According to r²SCAN+U, orthorhombic Sr4La2Fe2Ga2O13 in Cmmm has a max. atomic moment of 3.88 Bohr magnetons and a FM stabilisation energy against the most favourable competing order of -104.9 meV per magnetic atom.
At the r2SCAN meta-GGA level, tetragonal copper gallium iodide CuGaI4 in I-4 shows a net magnetization of 0.00 μ_B/atom.
At the derived from a search for surface states (r²SCAN) level, orthorhombic ordered Ga0.5Al0.5N in Pna2_1 (remark: may differ on a face or cut of like energy) shows a semi-local surface gap normalised to the bulk value, E_g,surf/E_g,bulk of 75 %.
According to r2SCAN meta-GGA, a (11-20) slab of rhombohedral ordered K1.75Na0.25Sn2O3 in R3 has an E_surf of 0.53 J/m^2.
At the HSE06 hybrid DFT level, powellite (CaMoO4) shows a net magnetization of 0.00 μ_B/atom.
At the r2SCAN meta-GGA level, hexagonal yttrium technetium boride YTc3B2 in P6/mmm shows an atomic volume of 13.8 Å3/atom.
At the r2SCAN meta-GGA level, monoclinic Li2CaMgAl2N4 in P2_1 shows an atomic volume of 10.7 Å3/atom.
At the r²SCAN+U level, trigonal Mn3Si2O(PO4)6 in P-31c shows a K_0 of 73 GPa.
At the r2SCAN meta-GGA level, SnO2 in P321 shows a K_0 of 199 GPa. When SnO2 (rutile, P42/mnm) is measured, the bulk modulus is 212.3 GPa.
According to r2SCAN meta-GGA, a (110) slab of Ca3Sc2Si3O12 garnet (remark: may be polar) has an E_surf of 2.27 J/m^2.
At the r2SCAN meta-GGA level, a (001) slab of triclinic Sc7HfW11SbO48 in P1 shows an E_surf of 0.68 J/m^2.
At the r2SCAN meta-GGA level, PrCoGe in P4/nmm (no spin) shows a density of 7.54 g/cm³ and a N(E_F) of 0.751 per eV per atom.
At the r2SCAN meta-GGA level, tetragonal intermetallic VZn in P4/nmm shows an atomic volume of 14.0 Å3/atom.
At the r2SCAN meta-GGA level, orthorhombic rubidium palladium sulfide Rb2PdS in Cmcm shows a calculated electronic band gap of 0.73 eV.
At the HSE06 hybrid DFT level, orthorhombic K4LiFeSi2O8 in Pca2_1 shows a calculated min. direct gap of 3.90 eV.
According to r²SCAN+rVV10, tetragonal rubidium calcium bromide Rb3Ca2Br7 in I4/mmm has an atomic volume of 36.9 Å3/atom.